| formula | space group | case | functional | remark | surface energy γ [J/m2] | measured |
|---|---|---|---|---|---|---|
| ZnAg3 | P63/mmc | (0001) surface, 11.6 Å film | PBEsol+D3(BJ) | doubtful: it includes the strain energy of another functional's geometry | 1.7 | - |
| monoclinic AlGaO3 (100) | C2/m | 5.9 Å film | DFT (PBEsol) | - | 0.5 | - |
| Y2Si3N4O3 melilite (100) | - | 3.8 Å film | DFT (PBE) | - | 1.7 | - |
| Pd2Ni3 (100) | C2/m | 3.7 Å film | DFT (PBEsol) | doubtful: it includes the strain energy of another functional's geometry | 2.3 | - |
| hexagonal zinc telluride (11-20) | P63mc | 8.6 Å film | PET-OMat-S+D3(BJ) (machine-learned potential) | - | 0.4 | ZnTe (F-43m): surface energy = 0.56 J/m² ((110) face, fracture energy, fracture experiments) |
| cubic titanium carbide (001) | - | 6.4 Å film | r2SCAN meta-GGA | - | 1.8 | TiC (Fm-3m): mean surface energy = 1.19 J/m² (face) |
| zinc-blende InSb | F-43m | (110) surface, 11.4 Å film | DFT-LDA | - | 0.5 | - |
| CsCl-type cobalt monosilicide (110) | - | 11.7 Å film | MACE-MPA-0 (machine-learned potential) | - | 1.1 | - |